Calculated properties

- trigonal NiPd2Sb6 (P-31m): r2SCAN mean Bader charge (Ni) -0.19 e, mean Bader charge (Pd) -0.53 e, mean Bader charge (Sb) 0.21 e
- trigonal ScHfSnC (P-3m1): r2SCAN mean Bader charge (Sc) 1.63 e, mean Bader charge (Hf) 1.66 e, mean Bader charge (Sn) -1.02 e, mean Bader charge (C) -2.27 e
- Ca2RhIr3Sb4 (P-4m2): r2SCAN mean Bader charge (Ca) 1.46 e, mean Bader charge (Rh) -0.57 e, mean Bader charge (Ir) -1.23 e, mean Bader charge (Sb) 0.34 e
- tetragonal VCo15Ni4 (P4/mmm): r2SCAN mean Bader charge (V) 1.05 e, mean Bader charge (Co) -0.01 e, mean Bader charge (Ni) -0.22 e
- tetragonal CuBeAsO4 (I-4): r2SCAN mean Bader charge (Cu) 0.76 e, mean Bader charge (Be) 1.76 e, mean Bader charge (As) 2.84 e, mean Bader charge (O) -1.34 e
- Zr2Pt2Al (P4/mbm): r2SCAN mean Bader charge (Zr) 1.77 e, mean Bader charge (Pt) -2.09 e, mean Bader charge (Al) 0.64 e
- monoclinic Fr3RhCl6 (C2/m): r2SCAN+rVV10 mean Bader charge (Fr) 0.88 e, mean Bader charge (Rh) 1.04 e, mean Bader charge (Cl) -0.62 e
- triclinic Nd7O5(SeO3)4Cl3 (P-1): r2SCAN mean Bader charge (Nd) 2.25 e, mean Bader charge (Se) 2.09 e, mean Bader charge (Cl) -0.78 e, mean Bader charge (O) -1.28 e
- hexagonal LaRh2In (P63/mmc): r2SCAN mean Bader charge (La) 1.46 e, mean Bader charge (Rh) -0.88 e, mean Bader charge (In) 0.30 e
- monoclinic Li2ZrSnSe4 (P2/m): r2SCAN mean Bader charge (Li) 0.91 e, mean Bader charge (Zr) 2.01 e, mean Bader charge (Sn) 1.01 e, mean Bader charge (Se) -1.21 e
- triclinic C14H22I2N2O4PtS2 (P-1): r2SCAN+rVV10 mean Bader charge (I) -0.33 e
- rhombohedral SnBi3 (R-3m): r2SCAN+rVV10 mean Bader charge (Sn) 0.16 e, mean Bader charge (Bi) -0.05 e
- monoclinic MnH2Se2 (C2/m): r2SCAN+rVV10 mean Bader charge (Mn) 1.16 e, mean Bader charge (H) -0.01 e, mean Bader charge (Se) -0.58 e
- monoclinic Na2Al(CO3)(PO4) (P21/m): r2SCAN mean Bader charge (Na) 0.90 e, mean Bader charge (Al) 2.61 e, mean Bader charge (C) 2.38 e, mean Bader charge (P) 3.90 e, mean Bader charge (O) -1.53 e
- orthorhombic ZrMnNi (Amm2): r2SCAN mean Bader charge (Zr) 1.24 e, mean Bader charge (Mn) -0.30 e, mean Bader charge (Ni) -0.95 e
- monoclinic Ba6BiSb2As (P21/c): r2SCAN+rVV10 mean Bader charge (Ba) 1.27 e, mean Bader charge (Bi) -1.84 e, mean Bader charge (Sb) -1.92 e, mean Bader charge (As) -1.92 e
- K2SnSe3 (P-1): r2SCAN+rVV10 mean Bader charge (K) 0.82 e, mean Bader charge (Sn) 1.25 e, mean Bader charge (Se) -0.96 e
- rhombohedral ZnMn4F10 (R-3m): r2SCAN+U mean Bader charge (Zn) 1.54 e, mean Bader charge (Mn) 1.68 e, mean Bader charge (F) -0.82 e
- tetragonal BaGe2P2 (P42mc): r2SCAN mean Bader charge (Ba) 1.41 e, mean Bader charge (Ge) 0.33 e, mean Bader charge (P) -1.03 e
- orthorhombic Cs2O2 (Immm): r2SCAN+rVV10 mean Bader charge (Cs) 0.80 e, mean Bader charge (O) -0.80 e
- Sr2Pd6ZnB (R-3m): r2SCAN mean Bader charge (Sr) 1.39 e, mean Bader charge (Pd) -0.52 e, mean Bader charge (Zn) 0.13 e, mean Bader charge (B) 0.21 e
- tetragonal Nb14ZnSn (P4/mmm): r2SCAN mean Bader charge (Nb) 0.11 e, mean Bader charge (Zn) -0.62 e, mean Bader charge (Sn) -0.92 e
- monoclinic Bi2SbS4Br (C2/m): r2SCAN+rVV10 mean Bader charge (Bi) 1.39 e, mean Bader charge (Sb) 1.30 e, mean Bader charge (S) -0.87 e, mean Bader charge (Br) -0.62 e
- monoclinic VS3 (P21/m): r2SCAN+rVV10 mean Bader charge (V) 1.57 e, mean Bader charge (S) -0.52 e
- tetragonal Sr2Pt4CuSn3 (P-4m2): r2SCAN mean Bader charge (Sr) 1.45 e, mean Bader charge (Pt) -1.17 e, mean Bader charge (Cu) 0.12 e, mean Bader charge (Sn) 0.55 e
- orthorhombic BrCl (Cmcm): r2SCAN+rVV10 mean Bader charge (Br) 0.19 e, mean Bader charge (Cl) -0.19 e
- CaLaCu2 (P21/m): r2SCAN mean Bader charge (Ca) 1.31 e, mean Bader charge (La) 1.11 e, mean Bader charge (Cu) -1.21 e
- NiRh6Ir (C2/m): r2SCAN mean Bader charge (Ni) 0.23 e, mean Bader charge (Rh) -0.01 e, mean Bader charge (Ir) -0.15 e
- cubic Ti2WCu (Fm-3m): r2SCAN mean Bader charge (Ti) 1.21 e, mean Bader charge (W) -1.53 e, mean Bader charge (Cu) -0.89 e
- monoclinic RbCoRhCl6 (C2): r2SCAN+U+rVV10 mean Bader charge (Rb) 0.89 e, mean Bader charge (Co) 1.27 e, mean Bader charge (Rh) 1.04 e, mean Bader charge (Cl) -0.53 e
- monoclinic Bi3Se2S2 (C2/m): r2SCAN+rVV10 mean Bader charge (Bi) 1.14 e, mean Bader charge (Se) -0.81 e, mean Bader charge (S) -0.89 e
- cubic K2HgPo (Fm-3m): r2SCAN+rVV10 mean Bader charge (K) 0.76 e, mean Bader charge (Hg) -0.26 e, mean Bader charge (Po) -1.26 e